When the Li_{Ga}–Sc_{Ga} pair in GaN (charge 0, spin 1, about Cs symmetry, nucleus: Ga with 4 N at 1.93 to 1.96 Å, 1.96 Å from the atom with the most spin, mean of 2 alike) is calculated with hybrid DFT (HSE06) (remark: the isotropic part lacks core polarization), the isotropic ⁶⁹Ga hyperfine coupling a is -48.5 MHz and the axial ⁶⁹Ga hyperfine coupling b (A∥ = a + 2b) is 1.45 MHz.